Computed values

Zr₂N₂S (P-3m1), (01-11) slab | r²SCAN+rVV10 | IP 5.34 eV
Ba₃AlSnF₅ (R-3m) | r2SCAN | formation energy from the elements -3.19 eV/atom
TON-framework SiO₂ containing 0 –CH₂– bridges | r²SCAN-D4 | bulk modulus B 20.8 GPa | BE of H₂O 34.1 kJ/mol
BiHgO₂Cl (Cmcm), (010) slab | r²SCAN+rVV10 | ionisation energy I at the semilocal level 6.51 eV | semi-local DFT electron affinity (EA) 5.66 eV